DFT results

Q: What does r2SCAN-L give for orthorhombic TaNb2WTe8 in Imm2, orthorhombic?
A: The density of states within about 0.4 eV of the Fermi energy is 0.636 states/eV per atom.

Task: estimate the PET-MAD-S 1.6 (machine-learned potential) result for orthorhombic HfTiPd2Ni2Al2 in Pmn2_1, orthorhombic.
Answer: V/N 14.6 Å³/atom